NbB2 (P6/mmm), Ir migration by the vacancy mechanism, on Nb's site, paired with a vacancy of Nb | optB86b-vdW on r2SCAN geometries (remark: the same calculation in r2SCAN missed its lab check; an upper bound) | extrinsic diffusion activation energy (fixed vacancy concentration): 4.32 eV
hexagonal Ti3SiC2 (P63/mmc, hexagonal), Li diffusing by the vacancy mechanism, on Si's site, paired with a vacancy of Si | PBEsol on r2SCAN geometries (remark: the same calculation in r2SCAN missed its lab check) | extrinsic diffusion activation energy (fixed vacancy concentration): 0.91 eV
tetragonal Ti2N (P42/mnm, tetragonal), Cd diffusing by the vacancy mechanism, on Ti's site, paired with a vacancy of Ti | PBEsol on r2SCAN geometries (remark: the same calculation in r2SCAN missed its lab check) | extrinsic diffusion activation energy (fixed vacancy concentration): 1.40 eV
trigonal Al3Ni2 (P-3m1, trigonal), Pt diffusing by the vacancy mechanism, on Ni's site, paired with a vacancy of Ni | r²SCAN (remark: this method missed its lab check) | extrinsic diffusion activation energy (fixed vacancy concentration): 2.74 eV
hexagonal AlTi2N (P63/mmc, hexagonal), Ge diffusing by the vacancy mechanism, on Al's site, paired with a vacancy of Al | PBEsol on r2SCAN geometries (remark: the same calculation in r2SCAN missed its lab check) | extrinsic diffusion activation energy (fixed vacancy concentration): 0.61 eV
hexagonal MoC (P-6m2, hexagonal), Pt diffusing by the vacancy mechanism, on Mo's site, paired with a vacancy of Mo | PBEsol on r2SCAN geometries (remark: the same calculation in r2SCAN missed its lab check) | extrinsic diffusion activation energy (fixed vacancy concentration): 2.80 eV
ZrB2 (P6/mmm), Re migration by the vacancy mechanism, on Zr's site, paired with a vacancy of Zr | PBEsol on r2SCAN geometries (remark: the same calculation in r2SCAN missed its lab check; may not be converged with the cell's size) | extrinsic diffusion activation energy (fixed vacancy concentration): 5.39 eV
orthorhombic IrSi (Pnma, orthorhombic), Zr diffusing by the vacancy mechanism, on Ir's site, paired with a vacancy of Ir, axes b < a < c | optB86b-vdW on r2SCAN geometries (remark: the same calculation in r2SCAN missed its lab check; may not be converged with the cell's size) | extrinsic diffusion activation energy (fixed vacancy concentration): 2.09 eV
hexagonal HfB2 (P6/mmm, hexagonal), Ir diffusing by the vacancy mechanism, on Hf's site, paired with a vacancy of Hf | optB86b-vdW on r2SCAN geometries (remark: the same calculation in r2SCAN missed its lab check; may not be converged with the cell's size) | extrinsic diffusion activation energy (fixed vacancy concentration): 4.38 eV
RuSi (Pm-3m), Ti migration by the vacancy mechanism, on Si's site, paired with a vacancy of Si | r²SCAN (remark: this method missed its lab check) | extrinsic diffusion activation energy (fixed vacancy concentration): 4.04 eV
tetragonal IrO2 (P42/mnm, tetragonal), Ge diffusing by the vacancy mechanism, on Ir's site, paired with a vacancy of Ir | r²SCAN (remark: this method missed its lab check) | extrinsic diffusion activation energy (fixed vacancy concentration): 4.89 eV
OsAl (Pm-3m), In migration by the vacancy mechanism, on Al's site, paired with a vacancy of Al | RPBE on r2SCAN geometries (remark: the same calculation in r2SCAN missed its lab check; an upper bound) | extrinsic diffusion activation energy (fixed vacancy concentration): 3.32 eV
ScAl (Pm-3m), Re migration by the vacancy mechanism, starting from Re on Sc's site and a vacancy of Sc, whose lowest pair has Re moved to Al's site | RPBE on r2SCAN geometries (remark: the same calculation in r2SCAN missed its lab check) | extrinsic diffusion activation energy (fixed vacancy concentration): 1.08 eV
cubic HfC (Fm-3m, cubic), Sn diffusing by the vacancy mechanism, on Hf's site, paired with a vacancy of Hf | PBEsol on r2SCAN geometries (remark: the same calculation in r2SCAN missed its lab check; a lower resting form isn't counted; a lower path may be missing) | extrinsic diffusion activation energy (fixed vacancy concentration): 4.18 eV
tetragonal Al3Ru2 (I4/mmm, tetragonal), Ag diffusing by the vacancy mechanism, on Al's site, paired with a vacancy of Al | PBEsol on r2SCAN geometries (remark: the same calculation in r2SCAN missed its lab check; an upper bound) | extrinsic diffusion activation energy (fixed vacancy concentration): 0.83 eV
cubic ZrN (Fm-3m, cubic), In diffusing by the vacancy mechanism, on N's site, paired with a vacancy of N | RPBE on r2SCAN geometries (remark: the same calculation in r2SCAN missed its lab check) | extrinsic diffusion activation energy (fixed vacancy concentration): 2.71 eV